Simulation summary

crystal, symmetry, system, functional, density of states within about 0.4 eV of the Fermi energy [states/eV per atom]
orthorhombic Ge2Si3C3, Amm2, "neutral vacant silicon site (3-fold site), supercell of 32 atoms", GFN1-xTB (tight binding), 0.093